{"formula": "triclinic VGa2Al8", "sg": "P-1, triclinic", "case": "(001) face, 6.9 Å thick", "xc": "DFT-PBEsol", "mean distance to the nearest neighbour [Å]": 2.707, "distance between the film's outermost nuclei [Å]": 5.989, "shortest distance between two atoms [Å]": 2.689}